{"compound": "Ti₂Pt₃S₃Se₇", "space_group": "P3m1", "method": "TM", "DOS within ~0.4 eV of E_F [states/eV per atom]": 0.251}
{"compound": "MgLaYAl", "space_group": "F-43m", "method": "r²SCAN", "DOS within ~0.4 eV of E_F [states/eV per atom]": 0.645}
{"compound": "UPt₄B", "space_group": "P6/mmm", "system": "biaxially strained by +1.5% in the (11-20) plane, cell otherwise fixed", "method": "HSE", "calculated band gap E_g [eV]": 0.00}
{"compound": "Hf₂Mn₆B", "space_group": "Fm-3m", "method": "GGA-PBEsol", "DOS within ~0.2 eV of E_F [states/eV per atom]": 0.911, "spin polarization around the Fermi energy [%]": -32.46, "maximum atom-resolved spin moment [Bohr magnetons]": 1.776}
{"compound": "MgCd₄O₅", "space_group": "I4/m", "system": "+1% uniaxial deformation along [100]", "method": "GGA-PBEsol", "DOS within ~0.2 eV of E_F [states/eV per atom]": 0.129, "elastic strain energy [meV per atom]": 0.479, "uniaxial stress (tension positive) [GPa]": 1.338}
{"compound": "InAl₃BP₅", "space_group": "Cm", "method": "HSE", "mean first-shell distance at the P site [Å]": 2.281}
{"compound": "TaCu2Al5", "space_group": "I4/mmm", "system": "at 6 GPa", "method": "vdW-DF3-opt1", "calculated band gap E_g [eV]": 0.00}
{"compound": "InGa₂AlP₄", "space_group": "P-42m", "method": "HSE", "density ρ [g/cc]": 3.893, "mean distance to the closest neighbouring atom [Å]": 2.396, "lattice constant a [Å]": 5.565, "cell length c [Å]": 5.581, "avg. NN distance at the P site (4 neighbors) [Å]": 2.413}
{"compound": "TaNbSe", "space_group": "P4mm", "method": "HSE06+D3(BJ)", "calculated band gap E_g [eV]": 0.00}
{"compound": "Mn₂IrRh₂PtAl₂", "space_group": "P-4m2", "system": "P-4m2-ordered, unlike-pair fraction 33%", "method": "r²SCAN", "cell volume per atom [Å3/atom]": 13.8}
{"compound": "Mg₂Pb₅S₅Se₂", "space_group": "Cm", "method": "SCAN", "calculated band gap E_g [eV]": 0.84}
{"compound": "In3GaAs2Sb2", "space_group": "Amm2", "system": "+2% biaxial strain in the (010) plane, other dimensions held", "method": "r2SCANh", "calculated direct band gap [eV]": 0.245}
{"compound": "Ru₂Ir₃Co", "space_group": "Amm2", "system": "-2% uniaxial deformation along [100]", "method": "SevenNet-0 (machine-learned potential)", "elastic strain energy [meV per atom]": 4.474, "uniaxial stress (tension positive) [GPa]": -5.265}
{"compound": "Hf₂Nb₃Te₄", "space_group": "Cm", "system": "shear strain of +3.6% between the [001] and [010] directions", "method": "HSE", "calculated band gap E_g [eV]": 0.00}
{"compound": "Lu₂SnSe", "space_group": "R-3m", "method": "HSE", "remark": "without LO-TO splitting", "highest phonon wavenumber at q = 0 (without LO–TO splitting) [1/cm]": 169}
{"compound": "Sc4Fe2O", "space_group": "I4/mmm", "system": "on the lattice of Sc4Ga2O", "method": "r²SCAN", "mean distance to the closest neighbouring atom [Å]": 2.418, "avg. NN distance at the Fe site (9 neighbors) [Å]": 2.952}